DFT results

[DFT-r2SCAN] amorphous In-Ga-Zn oxide (In:Ga:Zn = 2:2:1), Ga atom (bonded to 6 O at 1.90 to 2.13 Å), defect-free, quenched sample 8 (remark: such values missed their lab check; a learned potential made the glass): quadrupole coupling C_Q of ⁷¹Ga = -15.4 MHz, field-gradient asymmetry η = 0.42
[r2SCAN ΔSCF on r2SCAN+rVV10 geometries] clean Si-Co-Si trilayer-terminated CoSi2(111), surface Si atom (bonded to 3 Co and 3 Si, and to Cl of the adsorbate; 0.2 Å below the adsorbate-free surface's top heavy atom) beside reacted ClF3 (split into Cl (on Si) and 3 × F (on Si)), adsorbate coverage of 0.91 per nm² (remark: its lab check passed, but had no case like this; other products may be lower): core-level Si 2p3/2 binding energy (from the Fermi level, calibrated to one measured line) = 100.05 eV, core-level Si 2p3/2 binding-energy shift (relative to the substrate's own line) = 0.66 eV, initial-state part of the Si 2p3/2 shift (relative to the substrate's own line) = 0.58 eV, final-state (screening) part of the Si 2p3/2 shift (relative to the substrate's own line) = 0.08 eV
[PBEsol on HSE06 geometries] monoclinic hafnium oxide [P21/c], W-on-Hf substitution, charge 0, spin 1, about C1 symmetry, nucleus: O with 1 W at 2.14 Å and 3 Hf at 2.16 to 2.24 Å, 2.14 Å from the atom with the most spin: isotropic ¹⁷O hyperfine coupling a = 1.53 MHz, axial ¹⁷O hyperfine coupling b (A∥ = a + 2b) = 2.11 MHz, quadrupole coupling eQVzz/h of ¹⁷O = -1.92 MHz, net spin on the atom (in its Voronoi cell) = 0.070 electrons
[r2SCAN+rVV10] clean (111) surface of copper, reaction Ru(dmbd)(CO)3 → Ru(dmbd)(CO)2* + CO* (Ru(dmbd)(CO)3 = tricarbonyl(2,3-dimethylbutadiene)ruthenium) at a full inhibitor layer of 3-hexyne (bound by hexyne → C6H9* + ½ H2; 2.7 per nm²), less one molecule per cell,, A = 1.48 nm² per cell (remark: the inhibitors move aside, over an unknown barrier): Bader charge of the reacting Ru atom at the transition state = 0.69 e, Bader charge of the reacting C atom at the transition state = 0.64 e
[r2SCAN ΔSCF on r2SCAN+rVV10 geometries] bare Ru(0001), C atom (bonded to H and 2 N, and to Ru of the surface) of intact adsorbed imidazole, coverage 0.99 per nm² (remark: its lab check passed, but had no case like this): core-level C 1s binding energy (from the Fermi level, calibrated to one measured line) = 285.85 eV
[rev-vdW-DF2//r2SCAN+rVV10] Co(0001) with an adatom, reaction Co* + Hacac(g) → Co(acac)(g) + 0.5 H2(g) at the added Co atom (originally bonded to 3 Co), surface area of 1.31 nm² per cell (remark: not checked against measurements; its electronic state is in doubt): overall reaction energy per atom removed = 2.08 eV
[DFT (LDA)] polar Pca2₁ HfO2 containing Ni on 3.12% of cation sites together with compensating O-site vacancies on 1.56% of O sites, zero external stress, one Hf31NiO63 SQS supercell, one domain, index 1 for the long axis and 3 for the polar axis, pointing along P relative to fluorite (remark: not checked against measurements): piezoelectric constant d33 = -2.2 pm/V, piezoelectric constant d31 = -1.3 pm/V, piezoelectric constant d32 = -1.8 pm/V, piezoelectric constant d15 = -1.5 pm/V, piezoelectric constant d24 = 7.5 pm/V, piezoelectric constant d33,f of a clamped film (along c) = -3.32 pm/V
[DFT-r2SCAN] iridium (Ir) [Fm-3m], biaxial tension, εxx = εyy, σzz = 0, z ⊥ (110) (remark: past the first instability in r2SCAN): strain energy (at 8% biaxial strain) = 363.3 meV/atom, strain energy (at 10% biaxial strain) = 531.5 meV/atom, strain energy (at 12% biaxial strain) = 715.4 meV/atom, strain energy (at 14% biaxial strain) = 908.2 meV/atom, strain energy (at 16% biaxial strain) = 1102.3 meV/atom, strain energy (at 18% biaxial strain) = 1291.9 meV/atom